DFT results

crystal  space group  system  functional  result
Cs2SnBrCl3I2  Fmm2, #42  -  r2SCAN+D3(BJ)  lowest zone-center optical phonon frequency (negative if imaginary) 14.22 cm-1; one-third of the trace of the high-frequency dielectric tensor 3.388; n_avg (long-wavelength limit, mean over directions) 1.841
MoCuNi2  I-4m2, #119  -  PBEsol  lowest zone-center optical phonon frequency (negative if imaginary) 188.6 cm-1; phonon-limited basal-plane resistivity at 300 K 26.22 μΩ-cm; phonon contribution to the c-axis resistivity at 300 K 136.2 μΩ-cm; dimensionless electron–phonon coupling λel-ph 0.370; electronic mean free path ℓ at 300 K 2.933 nm
RhAu  I4_1/amd, #141  lattice parameters set to RhPt values  r2SCAN  lowest zone-center optical phonon frequency (negative if imaginary) 147.7 cm-1
Ga2SeTe2  Cc  -1.5% biaxial strain in the (010) plane, other dimensions held  r2SCAN  lowest zone-center optical phonon frequency (negative if imaginary) 41.76 cm-1; one-third of the trace of the high-frequency dielectric tensor 8.167; n_avg (long-wavelength limit, mean over directions) 2.858
niobium monotelluride  P-6m2, #187  -  optB88-vdW  lowest zone-center optical phonon frequency (negative if imaginary) 212.3 cm-1
In2AlP2As  I-4m2, #119  (001)-plane biaxial strain: +1.6%  r2SCAN  lowest zone-center optical phonon frequency (negative if imaginary) 60.41 cm-1; average κL at 300 K 21.68 W/(m·K); 300 K lattice thermal conductivity (LTC) transverse to the c axis 25.30 W/(m·K); directionally averaged lattice thermal conductivity at 300 K without isotope scattering 21.72 W/(m·K)
ordered Cu2MgSi0.5Ge0.5S4  Pm, #6  -  PBEsol  lowest zone-center optical phonon frequency (negative if imaginary) 56.85 cm-1
LaPtGe2Si  I4mm  -  HSE06  lowest zone-center optical phonon frequency (negative if imaginary) 90.57 cm-1
TiPt2S2Se4  C2/m, #12  lattice parameters set to HfPt2S2Se4 values  rVV10  lowest zone-center optical phonon frequency (negative if imaginary) -140.3 cm-1
Hf3Se2  I4/mmm, #139  lattice parameters set to Hf3Te2 values  rVV10  lowest zone-center optical phonon frequency (negative if imaginary) 58.70 cm-1
Pd2PtCu  P4/mmm, #123  lattice parameters set to Pd2PtAu values  r2SCAN  lowest zone-center optical phonon frequency (negative if imaginary) 70.34 cm-1
ZnTl2SiP4  I-42m, #121  -  PBEsol  lowest zone-center optical phonon frequency (negative if imaginary) 54.31 cm-1